Q: What does r²SCAN+rVV10 give for the etch step F2(g) → F (on a further Si) + F (on the site's own Si and its neighbour Si), with the surface's Si-Si parted (the first reaction of F2 near the Si-H end group's bond of (*Si)2(*SiH)SiH) on (2×1)-reconstructed Si(100) carrying one H on every dimer atom (1.18 nm² cell)?
A: The zero-point energy correction to the reaction energy, from separated reactants to product is 0.07 eV.